ErAlGe [No. 63] by r2SCAN meta-GGA → reflectance (450 nm) 53 %, reflectance (550 nm) 51 %, reflectance (633 nm) 56 %, reflectance (650 nm) 56 %
InSb2Te [No. 12] by r²SCAN+rVV10 → reflectance (450 nm) 74 %, reflectance (550 nm) 73 %, reflectance (633 nm) 75 %, reflectance (650 nm) 75 %
Ti2NbBi [No. 123] by r2SCAN meta-GGA → reflectance (450 nm) 54 %, reflectance (550 nm) 59 %, reflectance (633 nm) 60 %, reflectance (650 nm) 60 %
L12 CrPt3 [No. 221] by r2SCAN meta-GGA → reflectance (450 nm) 59 %, reflectance (550 nm) 67 %, reflectance (633 nm) 68 %, reflectance (650 nm) 70 %